Within HSE06+D3(BJ), Pt4NbSe8Te2 (P3m1) (at 1 GPa) is found to have a volume of 20.0 Å³/atom.
Within rev-vdW-DF2, N (P6_3/mmc) (at 0.5 GPa) is found to have a median energy of the optical transitions of 10.87 eV.